Calculated properties

Crystal  Method  Result
As for Si in plane 4 (site 2, with 2 Ge and 2 Si as neighbours) at a contact of amorphous Ti0.62(Si,Ge)0.38 on Si0.5Ge0.5, sample 1  HSE06+SOC  segregation energy relative to the bulk -0.753 eV; electron SBH shift -0.762 eV
S_Si in the film at the a-Ti$_{0.50}$Si$_{0.50}$/Si interface (sample 18, site 2, neighbors: 4 Si)  r2SCAN (VASP, relaxed)  segregation energy relative to the bulk -1.13 eV; electron SBH shift -0.798 eV; volume expansion caused by the dopant 1.12 Å³
interstitial In in the amorphous film of an a-Ti$_{0.33}$(Si,Ge)0.67/Si$_{0.5}$Ge$_{0.5}$ contact (site 1, 4 Ge and 3 Si neighbors, sample 1)  r2SCAN (VASP, relaxed)  segregation energy relative to the bulk -0.659 eV; electron SBH shift -0.0925 eV; volume expansion caused by the dopant 5.97 Å³
B for Ge in plane 3 (site 3, with 2 Ge and 2 Si as neighbours) at a contact of amorphous Ti0.50(Si,Ge)0.50 on Si0.5Ge0.5, sample 1  r2SCAN (VASP, relaxed)  segregation energy relative to the bulk -0.357 eV; electron SBH shift 0.608 eV; volume expansion caused by the dopant -11.8 Å³
S in a void on the film side of the a-Ti$_{0.62}$(Si,Ge)0.38/Si$_{0.5}$Ge$_{0.5}$ interface (sample 2, site 3, coordinated by 1 Ti, 1 Ge and 5 Si)  PET-MAD (a learned potential, unrelaxed)  segregation energy relative to the bulk 2.35 eV
Sn_Si in the film at the a-Ti$_{0.50}$Si$_{0.50}$/Si interface (sample 7, site 11, neighbors: 7 Ti, 2 Si)  r2SCAN (VASP, relaxed)  segregation energy relative to the bulk 0.708 eV; electron SBH shift -0.017 eV; volume expansion caused by the dopant 6.18 Å³
As for Si in plane 4 (site 1, with 4 Si as neighbours) at a contact of amorphous Ti0.50Si0.50 on Si, wide sample 6  r2SCAN (VASP, relaxed)  segregation energy relative to the bulk -0.404 eV; electron SBH shift -0.409 eV; volume expansion caused by the dopant 1.06 Å³
P substituting for Si in atomic layer 1 (site 3, coordinated by 2 Ti, 1 Ge and 2 Si) in sample 16 of an amorphous Ti$_{0.50}$(Si,Ge)0.50 contact on Si$_{0.5}$Ge$_{0.5}$  r2SCAN (VASP, relaxed)  segregation energy relative to the bulk -1.36 eV; electron SBH shift -0.119 eV; volume expansion caused by the dopant 0.401 Å³
As for Si in plane 2 (site 4, with 4 Si as neighbours) at a contact of amorphous Mo0.33Si0.67 on Si, sample 2  HSE06+SOC  segregation energy relative to the bulk -1.09 eV; electron SBH shift -0.0757 eV
Ga_Si at the a-Ti$_{0.62}$(Si,Ge)0.38/Si$_{0.5}$Ge$_{0.5}$ contact (sample 3, plane 2, site 1, neighbours: 1 Ge, 3 Si)  PET-MAD (a learned potential, unrelaxed)  segregation energy relative to the bulk 0.0656 eV
amorphous Ti$_{0.33}$(Si,Ge)0.67 contact to Si$_{0.5}$Ge$_{0.5}$ with Si replaced by C at film site 6 (sample 2, neighbouring atoms 6 Ti, 1 Ge and 1 Si)  r2SCAN (VASP, relaxed)  segregation energy relative to the bulk -0.821 eV; electron SBH shift -0.189 eV; volume expansion caused by the dopant -9.47 Å³
Sb for Si in plane 5 (site 1, with 3 Ge and 1 Si as neighbours) at a contact of amorphous Ti0.50(Si,Ge)0.50 on Si0.5Ge0.5, wide sample 3  HSE06+SOC  segregation energy relative to the bulk -0.797 eV; electron SBH shift -0.447 eV